Computed values

formula & system & functional & remark & result \\
\hline
B- and P-doped silica glass with B:P:Si = 3:2:14 (simulated as Si28B6P4O75) & reaction B-O + HCl → B-Cl + H-O of one molecule with one B-O bond, at one 1.35 Å bond picked as typical, with the attacked B bonded to 3 O, and the leaving O to 1 B and 1 Si at an angle of 142° to the bond, with the molecule beside it, before it reacts & r2SCAN+rVV10 & the glass is a bond-switching model & net atomic charge on the attacked B (Bader) 2.43 e; Bader charge of the leaving oxygen -1.62 e; Bader charge on the Cl atom of the molecule -0.31 e; transferred-H Bader charge 0.33 e \\
a-BN with sp² hybridization & reaction B-N + HF → B-F + H-N of one molecule with one B-N bond, at one 1.51 Å bond picked for a low product, with the attacked B bonded to 3 N, and the leaving N to 3 B at angles of 105° and 135° to the bond, before the molecule comes & r2SCAN+rVV10 & the glass is a bond-switching model & net atomic charge on the attacked B (Bader) 2.28 e; Bader charge of the leaving nitrogen -2.23 e \\
amorphous SiBCN with 8% H (modelled as Si28B24N54C8H10) & reaction B-C + H2O → B-OH + H-C of one molecule with one B-C bond, at one 1.6 Å bond picked as typical, with the attacked B bonded to 2 N and 1 C, and the leaving C to 4 B at angles of 108°, 118° and 119° to the bond, with the molecule beside it, before it reacts & r2SCAN+rVV10 & the glass is a bond-switching model & net atomic charge on the attacked B (Bader) 2.16 e; Bader charge of the leaving carbon -2.46 e; Bader charge on the O atom of the molecule -1.25 e; transferred-H Bader charge 0.60 e \\